Simulation summary

- amorphous As5Se67Te28: r2SCAN+rVV10 (remark: a learned potential made the glass) harmonic heat capacity at 100 K 0.208 J/g·K, harmonic heat capacity at 150 K 0.237 J/g·K, harmonic heat capacity at 200 K 0.250 J/g·K, harmonic heat capacity at 250 K 0.257 J/g·K, harmonic heat capacity at 300 K 0.260 J/g·K, harmonic heat capacity at 400 K 0.264 J/g·K
- amorphous Si0.6B0.22Al0.18OxNy (N/(N+O) = 0.41): r2SCAN+rVV10 (remark: a learned potential made the glass) harmonic heat capacity at 100 K 0.222 J/g·K, harmonic heat capacity at 150 K 0.381 J/g·K, harmonic heat capacity at 200 K 0.522 J/g·K, harmonic heat capacity at 250 K 0.645 J/g·K, harmonic heat capacity at 300 K 0.749 J/g·K, harmonic heat capacity at 400 K 0.909 J/g·K
- amorphous Ta2O5-Al2O3-La2O3-SiO2 (23.4 mol% Al2O3, 13.1 mol% SiO2 and 12.1 mol% La2O3, balance Ta2O5): r2SCAN+rVV10 (remark: a learned potential made the glass) harmonic heat capacity at 500 K 0.417 J/g·K, harmonic heat capacity at 600 K 0.434 J/g·K
- amorphous Si0.83Zr0.17O2: r2SCAN+rVV10 (remark: a learned potential made the glass) harmonic heat capacity at 500 K 0.845 J/g·K, harmonic heat capacity at 600 K 0.897 J/g·K
- amorphous Si0.84Sr0.16OxNy (N/(N+O) = 0.74): r2SCAN+rVV10 (remark: a learned potential made the glass) harmonic heat capacity at 100 K 0.195 J/g·K, harmonic heat capacity at 150 K 0.320 J/g·K, harmonic heat capacity at 200 K 0.432 J/g·K, harmonic heat capacity at 250 K 0.528 J/g·K, harmonic heat capacity at 300 K 0.609 J/g·K, harmonic heat capacity at 400 K 0.730 J/g·K
- amorphous La2O3-HfO2-ZrO2-TeO2 (41.8 mol% La2O3, 7.1 mol% ZrO2 and 7.1 mol% TeO2, balance HfO2): r2SCAN+rVV10 (remark: a learned potential made the glass) harmonic heat capacity at 100 K 0.152 J/g·K, harmonic heat capacity at 150 K 0.216 J/g·K, harmonic heat capacity at 200 K 0.261 J/g·K, harmonic heat capacity at 250 K 0.292 J/g·K, harmonic heat capacity at 300 K 0.314 J/g·K, harmonic heat capacity at 400 K 0.340 J/g·K
- amorphous Al78Hf22 oxide: r2SCAN+rVV10 (remark: a learned potential made the glass) harmonic heat capacity at 100 K 0.161 J/g·K, harmonic heat capacity at 150 K 0.271 J/g·K, harmonic heat capacity at 200 K 0.367 J/g·K, harmonic heat capacity at 250 K 0.445 J/g·K, harmonic heat capacity at 300 K 0.506 J/g·K, harmonic heat capacity at 400 K 0.589 J/g·K
- amorphous In2O3-HfO2 (41.3 mol% HfO2, balance In2O3): r2SCAN+rVV10 (remark: a learned potential made the glass) harmonic heat capacity at 500 K 0.379 J/g·K, harmonic heat capacity at 600 K 0.390 J/g·K
- an amorphous solid of 69.1% In2O3, 14.1% SnO2, 16.7% ZnO by moles: r2SCAN+rVV10 (remark: a learned potential made the glass) harmonic heat capacity at 100 K 0.168 J/g·K, harmonic heat capacity at 150 K 0.243 J/g·K, harmonic heat capacity at 200 K 0.300 J/g·K, harmonic heat capacity at 250 K 0.340 J/g·K, harmonic heat capacity at 300 K 0.369 J/g·K, harmonic heat capacity at 400 K 0.404 J/g·K
- amorphous SiO2-Li2O-B2O3 (18.9 mol% Li2O and 6.9 mol% B2O3, balance SiO2): r2SCAN+rVV10 (remark: a learned potential made the glass) harmonic heat capacity at 100 K 0.306 J/g·K, harmonic heat capacity at 150 K 0.487 J/g·K, harmonic heat capacity at 200 K 0.638 J/g·K, harmonic heat capacity at 250 K 0.763 J/g·K, harmonic heat capacity at 300 K 0.866 J/g·K, harmonic heat capacity at 400 K 1.02 J/g·K
- amorphous ZrO2-Bi2O3-TiO2 (22.7 mol% Bi2O3 and 16 mol% TiO2, balance ZrO2): r2SCAN+rVV10 (remark: a learned potential made the glass) harmonic heat capacity at 500 K 0.403 J/g·K, harmonic heat capacity at 600 K 0.414 J/g·K
- amorphous C10Fe75P15: DFT (r2SCAN) (remark: a learned potential made the glass) harmonic heat capacity at 100 K 0.244 J/g·K, harmonic heat capacity at 150 K 0.342 J/g·K, harmonic heat capacity at 200 K 0.399 J/g·K, harmonic heat capacity at 250 K 0.434 J/g·K, harmonic heat capacity at 300 K 0.457 J/g·K, harmonic heat capacity at 400 K 0.483 J/g·K
- amorphous (Li2O)0.2(GeO2)0.8: r2SCAN+rVV10 (remark: a learned potential made the glass) harmonic heat capacity at 500 K 0.720 J/g·K, harmonic heat capacity at 600 K 0.750 J/g·K
- amorphous Ta2O5-Al2O3-ZrO2-SiO2 (29.3 mol% ZrO2, 14.6 mol% Al2O3 and 8.1 mol% SiO2, balance Ta2O5): r2SCAN+rVV10 (remark: a learned potential made the glass) harmonic heat capacity at 500 K 0.422 J/g·K, harmonic heat capacity at 600 K 0.439 J/g·K
- amorphous La40Ta35Al25 oxide: r2SCAN+rVV10 (remark: a learned potential made the glass) harmonic heat capacity at 100 K 0.151 J/g·K, harmonic heat capacity at 150 K 0.220 J/g·K, harmonic heat capacity at 200 K 0.274 J/g·K, harmonic heat capacity at 250 K 0.314 J/g·K, harmonic heat capacity at 300 K 0.344 J/g·K, harmonic heat capacity at 400 K 0.384 J/g·K
- amorphous Si0.84Ti0.16O2: r2SCAN+rVV10 (remark: a learned potential made the glass) harmonic heat capacity at 500 K 0.937 J/g·K, harmonic heat capacity at 600 K 0.997 J/g·K
- amorphous SiO2-Ta2O5-HfO2 (34.9 mol% HfO2 and 20.5 mol% Ta2O5, balance SiO2): r2SCAN+rVV10 (remark: a learned potential made the glass) harmonic heat capacity at 500 K 0.423 J/g·K, harmonic heat capacity at 600 K 0.442 J/g·K
- amorphous As24Te76: r2SCAN+rVV10 (remark: a learned potential made the glass) harmonic heat capacity at 100 K 0.178 J/g·K, harmonic heat capacity at 150 K 0.197 J/g·K, harmonic heat capacity at 200 K 0.205 J/g·K, harmonic heat capacity at 250 K 0.209 J/g·K, harmonic heat capacity at 300 K 0.211 J/g·K, harmonic heat capacity at 400 K 0.214 J/g·K
- amorphous P14Se86: r2SCAN+rVV10 (remark: a learned potential made the glass) harmonic heat capacity at 500 K 0.337 J/g·K, harmonic heat capacity at 600 K 0.339 J/g·K
- amorphous Zr66Hf34 oxide: r2SCAN+rVV10 (remark: a learned potential made the glass) harmonic heat capacity at 500 K 0.438 J/g·K, harmonic heat capacity at 600 K 0.452 J/g·K
- amorphous Si54Ca27La19 oxide: r2SCAN+rVV10 (remark: a learned potential made the glass) harmonic heat capacity at 500 K 0.702 J/g·K, harmonic heat capacity at 600 K 0.736 J/g·K
- amorphous Si40Y32Al28 oxynitride with 13% N: r2SCAN+rVV10 (remark: a learned potential made the glass) harmonic heat capacity at 100 K 0.217 J/g·K, harmonic heat capacity at 150 K 0.342 J/g·K, harmonic heat capacity at 200 K 0.444 J/g·K, harmonic heat capacity at 250 K 0.527 J/g·K, harmonic heat capacity at 300 K 0.592 J/g·K, harmonic heat capacity at 400 K 0.685 J/g·K
- amorphous SiO2-Y2O3-B2O3 (20.1 mol% Y2O3 and 14.1 mol% B2O3, balance SiO2): r2SCAN+rVV10 (remark: a learned potential made the glass) harmonic heat capacity at 100 K 0.238 J/g·K, harmonic heat capacity at 150 K 0.362 J/g·K, harmonic heat capacity at 200 K 0.462 J/g·K, harmonic heat capacity at 250 K 0.544 J/g·K, harmonic heat capacity at 300 K 0.610 J/g·K, harmonic heat capacity at 400 K 0.710 J/g·K
- amorphous B0.5Si0.5OxNy (N/(N+O) = 0.3): r2SCAN+rVV10 (remark: a learned potential made the glass; the cells have voids) harmonic heat capacity at 100 K 0.249 J/g·K, harmonic heat capacity at 150 K 0.403 J/g·K, harmonic heat capacity at 200 K 0.543 J/g·K, harmonic heat capacity at 250 K 0.668 J/g·K, harmonic heat capacity at 300 K 0.777 J/g·K, harmonic heat capacity at 400 K 0.951 J/g·K